Computed values

compound	space group	theory	remark	calculated band gap [eV]
Mn2Hg2SeTe3	P3m1	rSCAN	not the ground state	0.00